Computed values

At the r2SCAN meta-GGA level, a neutral native aluminum interstitial in Al4CuRu (P4/mmm) (24-atom supercell, elemental reference states) shows a defect formation enthalpy ΔHf of 0.85 eV.